First-principles data

According to HSE06@PBE, a two-dimensional crystal of tetragonal PbO (thickness of 4 layers) has an electron affinity of 2.56 eV.